Crystal; System; Theory; Remark; Binding energy Eb ((N(O)–P(Si))[6+] formed from N(O)[5+] + P(Si)[+], positive = bound) [eV]
zircon (ZrSiO4); complex formed by nitrogen at the oxygen position and phosphorus at the silicon position; PBE0; "N_O–P_Si(+6) may not be converged; N_O(+5) can rearrange into a lower defect; N_O(+5) may not be converged; the host may rearrange around N_O(+5)"; -2.23